First-principles data

[GGA-PBEsol] MgHgSi2As4 (I-4): atomic volume = 24 Å³/atom
[r²SCAN] SrScPt2Ga2 (P-3m1): formation enthalpy = -1.1 eV atom⁻¹